Calculated properties

TiZrAgS4 (space group Imm2, no. 44) by r2SCAN -> ⟨q_Bader⟩(Ag) 0.49 e, ⟨q_Bader⟩(Zr) 2.17 e, ⟨q_Bader⟩(Ti) 1.76 e, ⟨q_Bader⟩(S) -1.10 e
Mg5NiAu4 (space group P4/mmm) by r2SCAN -> ⟨q_Bader⟩(Mg) 1.61 e, ⟨q_Bader⟩(Ni) -1.50 e, ⟨q_Bader⟩(Au) -1.63 e
Bi2Cd (space group I4/mmm, no. 139) by r²SCAN+rVV10 -> ⟨q_Bader⟩(Cd) 0.15 e, ⟨q_Bader⟩(Bi) -0.07 e
VTl3F6 (space group R-3m, no. 166) by r²SCAN+U -> ⟨q_Bader⟩(Tl) 0.88 e, ⟨q_Bader⟩(V) 2.11 e, ⟨q_Bader⟩(F) -0.79 e
CaHgAl2Br8 (space group R-3) by r²SCAN+rVV10 -> ⟨q_Bader⟩(Ca) 1.58 e, ⟨q_Bader⟩(Hg) 0.00 e, ⟨q_Bader⟩(Al) 2.36 e, ⟨q_Bader⟩(Br) -0.79 e
C2H6N6 (space group P2_1/c, no. 14) by r²SCAN+rVV10 -> ⟨q_Bader⟩(C) 0.98 e, ⟨q_Bader⟩(H) 0.26 e, ⟨q_Bader⟩(N) -0.59 e
L12 CuPd3 by r2SCAN -> ⟨q_Bader⟩(Pd) -0.10 e, ⟨q_Bader⟩(Cu) 0.31 e
CuCo2Zr5 (space group I4/mcm, no. 140) by r2SCAN -> ⟨q_Bader⟩(Zr) 1.10 e, ⟨q_Bader⟩(Co) -1.91 e, ⟨q_Bader⟩(Cu) -1.66 e
Bi3AuBa3 (space group Imm2, no. 44) by r²SCAN+rVV10 -> ⟨q_Bader⟩(Ba) 1.26 e, ⟨q_Bader⟩(Au) -0.95 e, ⟨q_Bader⟩(Bi) -0.95 e
PuNp2Cs2Te6 (space group C2/m, no. 12) by r²SCAN+rVV10 -> ⟨q_Bader⟩(Cs) 0.78 e, ⟨q_Bader⟩(Np) 1.68 e, ⟨q_Bader⟩(Pu) 1.62 e, ⟨q_Bader⟩(Te) -1.09 e
Sr2LaSi4 (space group Immm) by r2SCAN -> ⟨q_Bader⟩(Sr) 1.24 e, ⟨q_Bader⟩(La) 1.37 e, ⟨q_Bader⟩(Si) -0.96 e
USc2K2Te6 (space group C2/m, no. 12) by r²SCAN+rVV10 -> ⟨q_Bader⟩(K) 0.80 e, ⟨q_Bader⟩(Sc) 1.71 e, ⟨q_Bader⟩(U) 1.80 e, ⟨q_Bader⟩(Te) -1.14 e
Sc3AlGe2 (space group Immm) by r2SCAN -> ⟨q_Bader⟩(Sc) 1.44 e, ⟨q_Bader⟩(Al) 0.08 e, ⟨q_Bader⟩(Ge) -2.21 e
C12H10CdCl2N6S2 (space group P2/c, no. 13) by r²SCAN+rVV10 -> ⟨q_Bader⟩(Cd) 1.31 e, ⟨q_Bader⟩(C) 0.31 e, ⟨q_Bader⟩(N) -1.08 e, ⟨q_Bader⟩(H) 0.24 e, ⟨q_Bader⟩(S) 0.23 e, ⟨q_Bader⟩(Cl) -0.71 e
Sn4Ir2La3 (space group C2/m, no. 12) by r2SCAN -> ⟨q_Bader⟩(La) 1.44 e, ⟨q_Bader⟩(Ir) -1.29 e, ⟨q_Bader⟩(Sn) -0.43 e
ordered Zr2.5Ti0.5Zn2 (space group P4/mmm, no. 123) by r2SCAN -> ⟨q_Bader⟩(Zr) 0.86 e, ⟨q_Bader⟩(Ti) 0.17 e, ⟨q_Bader⟩(Zn) -1.12 e